Within Boltzmann equation in PET-MAD, on a structure that the potential relaxed and DFT didn't, RePCl (P21/c, monoclinic) (temperature: 300) is found to have an isotropic average of the lattice thermal conductivity κ_l at 300 K from MLP-based BTE calculations of 8.20 W/(m K), a lattice thermal conductivity along the most conductive direction at 300 K from the Boltzmann transport equation with a machine-learned potential of 9.73 W/(m K), a phonon thermal conductivity κ_ph in the direction where it is lowest, from the Boltzmann equation with an ML potential at 300 K of 7.01 W/(m K), a lattice thermal conductivity anisotropy ratio κ_max/κ_min at 300 K (BTE, machine-learned potential) of 1.39, an isotopically pure mean κ_L at 300 K (MLIP, BTE) of 8.32 W/(m K) and a mean ratio of phonon linewidth to phonon frequency at 300 K from the Boltzmann equation with MLIP force constants of 0.9 %.
Within a fit to the RPA's screening (on r²SCAN's bands), In2TlBr3 (Cmcm, orthorhombic) is found to have a range-separation parameter μ of 1.13 Å⁻¹.